DFT results

Within r2SCAN ΔSCF on r2SCAN+rVV10 geometries, a surface Ti atom (bonded to 5 N, and to O of the adsorbate; 0.2 Å above the adsorbate-free surface's top heavy atom) beside the adsorbed product of the step H2O → OH* + H* (H2O dissociates at a bond to H) on bare TiN (100) substrate (adsorbate coverage of 0.86 per nm²) (remark: its lab check passed, but had no case like this; its calibration, in a metal, may not carry over; the product may have lower forms) is found to have a Ti 2p3/2 core-level binding energy (CLBE, Fermi-level reference, aligned to one measured peak) of 455.60 eV.

A surface Ti atom (bonded to 5 O, and to F of the adsorbate; 0.5 Å below the adsorbate-free surface's top heavy atom; one of 2 alike) beside reacted NF3 (split into NO (with O from the slab, with no bond to the surface) and 3 × F (on Ti)) on bare TiO2 anatase (101) surface (adsorbate coverage of 0.86 per nm²) was studied in r2SCAN ΔSCF on r2SCAN+rVV10 geometries (remark: its lab check passed, but had no case like this; its calibration, in a metal, may not carry over; other products may be lower; less sure for a transition metal in a compound), where its Ti 2p3/2 BE (vs. E_vac of the adsorbate-free surface, one-point calibration to experiment) equals 463.67 eV.